1. Br at the Cu/β-Si3N4 coincidence phase boundary, (111) plane of Cu against (0001) plane of β-Si3N4, one solute atom per 0.50 nm², with Si3N4 strained -0.3% and -0.3% to fit a 9:1 surface-cell match at 0° rotation: DFT (PBEsol) (remark: the same calculation in r2SCAN missed its lab check; an idealized interface, with no sites tried inside the Si3N4; the conductor would break within itself first; the fracture surfaces are metastable; includes a transfer of charge that parted faces wouldn't have) Rice-Wang change in the work of separation per solute atom (negative if embrittling) (solute on the Si3N4 fracture surface) -1.85 eV
2. wurtzite GaN with Li on 8.33% of the cation sites and Ti on 16.7% of the cation sites, stress-free, one quasi-random Ga36Ti8Li4N48 cell, single domain: r2SCAN+rVV10 (remark: this method missed its lab check) piezoelectric constant d33 4.9 pm/V, piezoelectric constant d31 -2.0 pm/V, piezoelectric constant d15 -2.6 pm/V, piezoelectric constant d33,f of a clamped film (along c) 3.55 pm/V
3. alpha-quartz SiO2 (P3221), Tc atom occupying a Si lattice site, charge +1, spin 1, about C2 symmetry, nucleus: Tc with 4 O at 1.80 Å, part of the defect and with the most spin: PBEsol on HSE06 geometries (remark: transition-metal guests' couplings missed their lab check; the orbital term is left out, and may be large) axial ⁹⁹Tc hyperfine coupling b (A∥ = a + 2b) -7.28 MHz
4. a-InGaO (In:Ga = 2:1), In atom (bonded to 5 O at 2.08 to 2.29 Å), melt-quench model no. 7, without defects: DFT (r2SCAN) (remark: such values missed their lab check, which had only other elements; a learned potential made the glass) quadrupole coupling C_Q of ¹¹⁵In 252 MHz, field-gradient asymmetry η 0.76